Simulation summary

At the r2SCAN level, La4Sn5Ge2 (P2/m) shows a colour CIELAB (L*) of 77, a colour CIELAB (a*) of 1, a colour CIELAB (b*) of 1 and a colour CIELAB (C*) of 1.
At the r2SCAN+rVV10 level, PtNiTe₄ (P2/m, #10) shows a colour CIELAB (L*) of 85, a colour CIELAB (a*) of 0.00, a colour CIELAB (b*) of 5 and a colour CIELAB (C*) of 5.
At the r2SCAN level, Co₂Hf₃ (Immm, #71) shows a colour CIELAB (L*) of 81, a colour CIELAB (a*) of 0.00, a colour CIELAB (b*) of 2 and a colour CIELAB (C*) of 2.
At the r2SCAN level, TaWMo6 (P4/mmm) shows a colour CIELAB (L*) of 81, a colour CIELAB (a*) of 1, a colour CIELAB (b*) of -1 and a colour CIELAB (C*) of 2.
At the r2SCAN level, CoCrNb (Imma, #74) shows a colour CIELAB (L*) of 83, a colour CIELAB (a*) of 0.00, a colour CIELAB (b*) of 2 and a colour CIELAB (C*) of 2.
According to r2SCAN, Ga₂ScSr (P4/mmm, #123) has a colour CIELAB (L*) of 80, a colour CIELAB (a*) of 1, a colour CIELAB (b*) of 2 and a colour CIELAB (C*) of 2.
At the r2SCAN level, Ru5Al4Sn (P4/mmm) shows a colour CIELAB (L*) of 65, a colour CIELAB (a*) of -3, a colour CIELAB (b*) of -12 and a colour CIELAB (C*) of 12.
According to r2SCAN, Ni₃Zr₂Si (P6₃/mmc, #194) has a colour CIELAB (L*) of 81, a colour CIELAB (a*) of -1, a colour CIELAB (b*) of 3 and a colour CIELAB (C*) of 3.
At the r2SCAN level, AuMo₅Ta₆ (Immm, #71) shows a colour CIELAB (L*) of 82, a colour CIELAB (a*) of 0.00, a colour CIELAB (b*) of 4 and a colour CIELAB (C*) of 4.
At the r2SCAN level, Rh₅WZr₆ (Immm, #71) shows a colour CIELAB (L*) of 78, a colour CIELAB (a*) of 2, a colour CIELAB (b*) of 4 and a colour CIELAB (C*) of 5.
According to r2SCAN, InNaGe (F-43m, #216) has a colour CIELAB (L*) of 71, a colour CIELAB (a*) of 5, a colour CIELAB (b*) of -12 and a colour CIELAB (C*) of 13.
According to r2SCAN, ordered YPt₂Sn₀.₅Ge₁.₅ (P-4m2, #115) has a colour CIELAB (L*) of 74, a colour CIELAB (a*) of 5, a colour CIELAB (b*) of 7 and a colour CIELAB (C*) of 8.